Simulation summary

r2SCAN+rVV10 predicts that the Mn interstitial in CdI2-type HfS<sub>2</sub> (remark: a lower state may be missing) has a number of unpaired electrons per defect of charge +2 of 5, a number of unpaired electrons per defect of charge +1 of 4, an on-site magnetic moment of Mn in the +2 charge state, integrated over the PAW sphere of 4.33 μB and an on-site magnetic moment of Mn in the +1 charge state, integrated over the PAW sphere of 4.17 μB.
rev-vdW-DF2 on r2SCAN+rVV10 geometries predicts that one N atom on a free-standing graphene sheet with a 21.8° pentagon–heptagon tilt boundary (remark: r2SCAN+rVV10 missed the one such barrier measured; bonds of the sheet break open; only between two bound sites, not for getting free; leaving the opening costs more; partly strain, at r2SCAN+rVV10's lattice constant) has an E<sub>a</sub> for sheet penetration from the landing site of 1.07 eV.
r2SCAN+rVV10 predicts that the reaction O(surface) + 2 HCl(g) → 2 Cl(surface) + H2O(g) on chlorine-modified α-MoO<sub>3</sub>(010) (5.4 O/nm² of the bare surface replaced, each by 2 Cl) (in-plane supercell area: 1.29 nm2) (remark: not checked against measurements; a rebuilt layer, which a real surface needn't reach; the slab may be too thin) has an avg. reaction energy, zero to current coverage of -0.20 eV and a mean reaction energy between 3.1 nm⁻² and this coverage of -0.43 eV.
binary-encounter-Bethe (BEB) theory on G0W0 levels//ωB97X-D3(BJ) predicts that gaseous AsH2Ph (name: phenylarsine) (remark: not checked against measurements) has a total electron-impact ionization cross section at 70 eV of 18.9 Å², a total electron-impact ionization cross section at 100 eV of 18.0 Å², a total electron-impact ionization cross section at 200 eV of 13.9 Å², a total electron-impact ionization cross section at 500 eV of 7.97 Å² and a total electron-impact ionization cross section at 1000 eV of 4.79 Å².
r2SCAN+rVV10 gives aniline adsorbed on zinc-blende ZnS(110), with one H2S for each top Zn, a third of them split into SH and H (coverage 0.82 × 10¹⁴ cm⁻², molecular state) (remark: at best metastable, as a reacted form is lower in r2SCAN+rVV10) a Bader charge on the adsorbate (net, positive for electron loss) of 0.01 e and an adsorbate-induced shift of the vacuum level of 0.11 eV.
HSE06 + one-dimensional multiphonon theory gives substitutional Mn on the Zr site in monoclinic ZrO<sub>2</sub> (total spin moment of 4 μB in the -1 charge state and 5 μB in the -2 charge state) (remark: such values missed their lab check badly, and real capture can be far faster) an electron capture cross section by direct multiphonon emission at 300 K for the defect in charge state -1 of 4e-19 cm², an electron capture cross section by direct multiphonon emission at 150 K for the defect in charge state -1 of 5.6e-20 cm², an electron capture cross section by direct multiphonon emission at 450 K for the defect in charge state -1 of 1.3e-18 cm², a nonradiative electron capture coefficient at 300 K, direct multiphonon emission, for a center initially in charge state -1 of 2.7e-12 cm³/s and an E<sub>a</sub> of the electron capture cross section around 300 K, defect initially in charge state -1 of 0.08 eV.
RPBE//rev-vdW-DF2 predicts that dissociation of adsorbed CHCHNH<sub>2</sub> into CHCHNH* and H* on Al-terminated Ni<sub>2</sub>Al<sub>3</sub>(10-11) (remark: not checked against measurements) has a reaction energy relative to isolated adsorbed species, without coadsorbate interactions of -0.81 eV.
r2SCAN ΔSCF gives a pair made of the Ni interstitial and a substitutional In dopant in diamond cubic Si (space group #227) (charge -1, atom: Ni with 6 Si at 2.32 to 2.37 Å and 1 In at 3.07 Å, part of the defect) (remark: such values missed their lab check, which had only other elements; one k-point can split like atoms by about 0.3 eV) a Ni 2p binding energy minus that of interstitial nickel in charge state 0 of -0.38 eV, an initial-state Ni 2p binding-energy shift with respect to the Ni interstitial with charge 0 of -0.32 eV and a final-state screening term in ΔE<sub>B</sub>(Ni 2p) relative to Ni_i(q = 0) of -0.06 eV.
r2SCAN+rVV10 gives the reaction La-O + CH3OH → La-OCH3 + H-O of one molecule with one La-O bond in amorphous-phase La<sub>2</sub>O<sub>3</sub> (after reaction at a representative 2.41 Å La–O bond, attacked La with 6 O neighbours, leaving O with 4 La at 95°, 98°, 110° to the bond) (remark: a learned potential made the glass; other bonds change too; the molecule falls apart with no barrier; the attacked bond doesn't fully break; the search may have missed a lower form) an attacked-La Bader charge of 2.08 e, a QTAIM charge of the leaving O atom of -1.40 e, a Bader charge of the oxygen from the molecule of -1.25 e and a transferred-H Bader charge of 0.61 e.
HSE06 on r2SCAN geometries predicts that an O atom (bonded to 3 In and 1 Zn; 3.08 Å from the defect) at an O vacancy (charge +2; the missing O was bonded to 4 In; nearest metals In at 2.3 Å, In at 2.4 Å, In at 2.4 Å, Zn at 2.8 Å and In at 3.3 Å) in amorphous In-Ga-Zn-O (In:Ga:Zn = 1:1:2) (remark: such values missed their lab check; a learned potential made the glass; includes a lasting rearrangement of the glass) has a ¹⁷O QCC (C_Q) of 2.99 MHz.
DFT-HSE06 predicts that the W interstitial in trigonal Te (space group #152) (remark: an unsure finite-size correction; a lower state may be missing; spin-orbit coupling matters here, and is left out; less sure for a partly filled d or f shell; this method missed its lab check) has a (+/0) charge transition level below the CBM of 0.25 eV.
rev-vdW-DF2 gives the reaction MoCl<sub>4</sub>(a) + H(a) → MoCl<sub>3</sub>(a) + HCl(a) on Si-terminated (112) tetragonal MoSi<sub>2</sub> precovered to 7.3 H per nm² (periodic surface cell of 1.24 square nanometres) (remark: this method missed its lab check on clean surfaces' barriers; the barrier may be too high, as the path starts above the reactants' lowest state; the surface itself rearranges; the layer rearranges into a higher form than its reference, and a lower one may exist; the barrier may be too low, as DFT didn't follow the whole path; only an estimate, as no saddle converged) an energy barrier measured from the isolated adsorbed reactants of 1.58 eV and a change in transition-state energy from the clean surface, with both energies relative to the gas of 0.97 eV.
r2SCAN+rVV10 predicts that Er-substituted polar orthorhombic Hf<sub>0.5</sub>Zr<sub>0.5</sub>O<sub>2</sub> with Er on 6.25% of cation sites and 1.56% of the O sites vacant to compensate it ((111) film, 0% biaxial strain, Hf<sub>15</sub>Zr<sub>15</sub>Er<sub>2</sub>O<sub>63</sub> SQS cell, homogeneous polarization switching with polar and spacer layers interchanged) has a mean anion displacement relative to the cations of 0.535 Å and a path-averaged effective charge of an anion of -1.96 e.
PBEsol on r2SCAN geometries gives solute Mn atoms in hexagonal NbN (space group #187) (chemical-potential range limited by precipitation of the pure elements or by vacancies forming spontaneously, without other compounds as competing phases) (remark: not checked against measurements) a Nb-rich equilibrium activation enthalpy of interstitial diffusion, with its most stable site as the zero of energy of 7.15 eV and a N-rich equilibrium activation enthalpy of interstitial diffusion, with its most stable site as the zero of energy of 9.81 eV.
optB86b-vdW on r2SCAN geometries predicts that vacancy-mediated migration of Na in orthorhombic Mo<sub>2</sub>C (space group #60) (substituting for Mo, with an Mo vacancy partner, cell setting a < c < b) (remark: not checked against measurements) has a vacancy–solute binding energy, positive for attraction of 0.82 eV.
r2SCAN+rVV10 gives a stack of 6 WS<sub>2</sub> monolayers in AbA CaC AbA BcB AbA BcB order (bottom-up stacking notation, uppercase anions) an interplanar spacing across the van der Waals gap between layers 1 and 2 from the bottom of 3.133 Å, an interplanar spacing across the van der Waals gap between layers 2 and 3 from the bottom of 3.121 Å, an interplanar spacing across the van der Waals gap between layers 3 and 4 from the bottom of 3.119 Å, an interplanar spacing across the van der Waals gap between layers 4 and 5 from the bottom of 3.121 Å and an interplanar spacing across the van der Waals gap between layers 5 and 6 from the bottom of 3.132 Å.
harmonic transition-state theory on RPBE//rev-vdW-DF2 predicts that the reaction Ti(CH3CH(CH3)O)4* → Ti(CH3CH(CH3)O)3* + CH3CH(CH3)O* on Si-terminated C54-TiSi2(111) precovered with 2.8 CH3CH(CH3)O per nm² (periodic surface cell of 1.82 square nanometres) (remark: the surface itself rearranges; the search may have missed a lower arrangement of the layer; may be too fast, as any rise to the separated fragments isn't counted; the reactant is unbound in this method, so this means little) has a log₁₀ of the forward rate constant k<sub>f</sub> (s⁻¹) at 200 °C of -23.3, a log₁₀ of the forward rate constant k<sub>f</sub> (s⁻¹) at 300 °C of -17.5 and a log₁₀ of the forward rate constant k<sub>f</sub> (s⁻¹) at 400 °C of -13.5.
ωB97X-D3(BJ) predicts that the vapor-phase oxidative addition (OA) step CoH(PF<sub>3</sub>)<sub>3</sub> + Si<sub>2</sub>H<sub>6</sub> → CoH(SiH<sub>3</sub>)<sub>2</sub>(PF<sub>3</sub>)<sub>3</sub> has an entropy of activation at 298 K and 1 bar (singlet pathway, from separated reactants) of -182.7 J/(mol K) and a ΔE<sub>ZPE</sub> (singlet TS minus separated reactants) of 5.9 kJ mol⁻¹.
r2SCAN on r2SCAN+rVV10 geometries gives P-doped 2H-MoS<sub>2</sub> (P63/mmc) with 1.56% of S sites substituted (5.8×10²⁰ cm⁻³) (neutral dopants periodically arranged in the layered bulk, cell fixed to the undoped r2SCAN+rVV10 one, spin-orbit interaction omitted) (remark: not checked against measurements) an energy of the K conduction valley above the CBM, undoped host of 0.064 eV and a doping-induced change in the K conduction-valley energy relative to the CBM of 0.000 eV.
r2SCAN-D4/SMD//B3LYP-D4 gives the aqueous cleavage of the Ti-N bond of TiF3-NHTi(OH)3 (a cluster model of the oxidised surface of a nitride of Ti) by H2O2 (keeping its O-O bond) (3 further explicit waters, etchant at 1 mol/L, a path on which the metal first binds the new group) (remark: this method missed its lab check; includes the metal's uptake of water; the metal may hold too few waters; forms with a further bridge, which can be much lower, were left out) a free-energy change from the separated reactants to the third intermediate at 25 °C (scissile bond intact, incoming non-water group coordinated to the metal) of -116.7 kJ mol⁻¹, a ΔG‡ of TS4 (Ti–N bond scission) measured from the separated reactants at 25 °C of -99.1 kJ mol⁻¹ and a G(product complex) − G(separated reactants) at 25 °C of -185.4 kJ mol⁻¹.
HISS gives Li on Ga's site next to interstitial F in wurtzite GaN (space group P63mc) (net spin 1 μB at charge -2 and 0 μB at charge -3) (remark: the pair isn't bound at some charges; such values missed their lab check) an E<sub>em</sub> for electron capture at q = -2 (vertical, if radiative) of 0.15 eV, a vertical absorption energy for exciting an electron from the defect at charge -3 to the conduction band of 2.34 eV, an E<sub>em</sub> for hole capture at q = -3 (vertical, if radiative) of 1.72 eV and a vertical photoionization energy for hole emission from charge state -2 of 3.91 eV.
DFT-r2SCAN predicts that an O atom (bonded to 3 In and 1 Zn at 1.87 to 2.35 Å) in amorphous oxide of In and Zn in the atomic ratio 2:1 (defect-free, melt-quenched sample 3) (remark: such values missed their lab check; a learned potential made the glass) has a ¹⁷O QCC (C_Q) of 1.92 MHz and a quadrupole asymmetry parameter η of 0.80.
r2SCAN+rVV10 gives the band of the Si-O stretch of O bonded to Mo and Si (mixed with the rock of CH3 bonded to N; one mode per cell) at the reacting site after the step O-H* + Mo(NtBu)2(NMe2)2 → O-Mo(NtBu)2(NMe2)* + HNMe2 on OH-terminated α-cristobalite SiO<sub>2</sub>(101) with 4.9 single Si-OH groups per nm² (slab model with a cell area of 1.6 nm²) (remark: the product may have lower forms) an average length of the bonds undergoing the stretching vibration of 1.598 Å, a Cartesian IFC between the bonded atoms in the bond direction of 26.8 eV/Å² and a portion of the band attributable to the stated motion of 39 %.
a mean-field microkinetic model on RPBE//rev-vdW-DF2 (worse than guessing on published processes) gives thermal ALD of Cu on Cu(111) from Cu(dmap)2, then AlH3(N(CH3)3) (doses: 10 Pa for 2 s then 100 Pa for 10 s, with 5 s purges, dmap: 1-dimethylamino-2-propoxide) (remark: this model missed its lab check; deposition by the precursor itself is probably false at low temperatures; the precursor already loosens a ligand as it lands; the model has no sink for the precursor's carbon, so any that stays limits growth; the cycles deposit an excess of the co-reactant's metal, with solid Cu9Al4 favoured; the co-reactant alone keeps depositing its own metal) a net growth per cycle of copper at a deposition temperature of 100 °C of 0.00 atoms/nm², a net growth per cycle of copper at a deposition temperature of 200 °C of 0.00 atoms/nm², a net growth per cycle of copper at a deposition temperature of 300 °C of 0.00 atoms/nm² and a net growth per cycle of copper at a deposition temperature of 400 °C of 0.00 atoms/nm².